DFT results

| formula | case | theory | remark | free-surface segregation energy from a substitutional site in bulk Mo (negative if bound) (solute left where the cleavage finds it) [eV] |
|---|---|---|---|---|
| Sn located at the Σ7 (321)[-111] symmetrical tilt grain boundary in body-centred cubic Mo | one solute atom per 0.93 nm² | DFT-r2SCAN | not checked against measurements | -2.12 |